DFT results

The (100) surface of CdSiO3 [C2/m] (20.2 Å film) was studied in GGA-PBE, where its electron affinity equals 4.9 eV. The (11-20) facet of trigonal ordered ZnS0.5Se0.5 [P3m1] (3.9 Å film) was studied in GGA-PBEsol, where its electron affinity equals 3.2 eV. Within revPBE, the (110) surface of HfSiO4 [I41/amd] (11.6 Å film) is found to have an electron affinity of 2.9 eV. The (11-20) surface of Cd2SeTe [R3m] (6.7 Å film) was studied in GGA-PBE, where its electron affinity equals 3.9 eV. The (11-20) facet of hexagonal RbSrCO3F [P-6m2] (10.5 Å film) was studied in HSE, where its electron affinity equals 1.4 eV. The (100) facet of orthorhombic ordered Sn0.25Si0.75 [Pmma] (4.0 Å film, hydrogen-capped) was studied in LDA, where its electron affinity equals 3.4 eV. The (11-20) facet of α-GeTe [R3m] (4.2 Å film) was studied in GGA-PBE, where its electron affinity equals 4.1 eV. In experiments on GeTe (R3m), the electron affinity is 4.2 eV (2e+20 carriers per cm³, from Al-Al2O3-GeTe junction, tunnelling). Within GGA-PBE, the (110) facet of orthorhombic ordered Ge0.5Si0.5O2 [C2221] (15.2 Å film) is found to have an electron affinity of 4.1 eV. The (11-20) facet of rhombohedral Pb3Sn2SSe4 [R3m] (6.4 Å film) was studied in HSE, where its electron affinity equals 3.8 eV. The (110) facet of zinc blende SnC (10.7 Å film, hydrogen-capped) was studied in HSE06@PBE, where its electron affinity equals 2.4 eV. A (001) slab of Al2Si2O7 (about 9 Å thick (on the ordered crystal's own axes), with Ga for the outermost Al) was studied in PW91, where its electron affinity equals 2.6 eV. The (100) facet of alpha-MgH2 (11.2 Å film) was studied in r2SCAN+D3(BJ)-ATM, where its electron affinity equals 2.5 eV. A 2D sheet of monoclinic ordered SnS0.5Se0.5 [P21/m] (1 layer) was studied in rev-vdW-DF2, where its electron affinity equals 3.6 eV. The (110) facet of tetragonal YSc2In2N5 [I4mm] (7.0 Å film) was studied in GGA-PBE, where its electron affinity equals 3.5 eV. Within r²SCAN, the (11-20) facet of trigonal ordered In0.5Al0.5Sb [P3m1] (6.7 Å film) is found to have an electron affinity of 4.4 eV. The (11-20) facet of rhombohedral GePbCSn [R3m] (8.1 Å film) was studied in GGA-PBEsol, where its electron affinity equals 4.0 eV. The (010) surface of RbBSe3 [P21/c] (18.4 Å film) was studied in HSE06@PBE, where its electron affinity equals 1.8 eV. A (110) film of CuZnO2 (about 8 Å thick ({110} on the underlying tetragonal axes)) was studied in r²SCAN, where its electron affinity equals 4.6 eV. The (11-20) facet of rhombohedral ordered Sn0.5Ge0.5Se0.5Te0.5 [R3m] (6.3 Å film) was studied in rev-vdW-DF2, where its electron affinity equals 4.1 eV. The (001) surface of Pb3SSe2 [Immm] (19.2 Å film) was studied in HSE, where its electron affinity equals 4.0 eV. The (100) facet of orthorhombic In2AlAs3 [Imm2] (4.2 Å film) was studied in PBE+D3(BJ), where its electron affinity equals 3.6 eV. The (11-20) surface of CdHgSSe [R3m] (4.2 Å film) was studied in LDA, where its electron affinity equals 4.3 eV. Within HSE06@PBE, the (11-20) facet of wurtzite ZnS (3.8 Å film) is found to have an electron affinity of 3.0 eV. In experiments on ZnS (cubic, F-43m), the electron affinity is 3.9 eV (298 K). Within HSE, a 2D sheet of hexagonal BAs [P63/mmc] (3 layers) is found to have an electron affinity of 4.8 eV.